Computed values

| compound | symmetry | case | method | remark | result |
|---|---|---|---|---|---|
| rhombohedral CoFe3 | R-3m | nickel at the cobalt position (NiCo), with 20% nickel | DFT (PBEsol) | - | electronic density of states near the Fermi level (within about 0.4 eV) 0.866 states/eV per atom; spin polarization near the Fermi level -16.30 %; total magnetization of the cell 44.07 μB; largest atomic spin magnetic moment 2.411 μB |
| In2AlP3 | P-3m1 | neutral In vacancy, 24-atom cell | revTPSS | - | electronic density of states near the Fermi level (within about 0.4 eV) 0.531 states/eV per atom |
| hexagonal WTaS2Se2 | P-6m2 | - | rev-vdW-DF2 | doubtful | electronic density of states near the Fermi level (within about 0.4 eV) 0.391 states/eV per atom |
| monoclinic Pt3Pd5Ge4Si4 | Cm | - | DFT (PBE) | - | electronic density of states near the Fermi level (within about 0.4 eV) 0.285 states/eV per atom; enthalpy of mixing ΔH_mix from the Pmn21 end members Pd2GeSi and Pt2GeSi -15.39 meV per atom |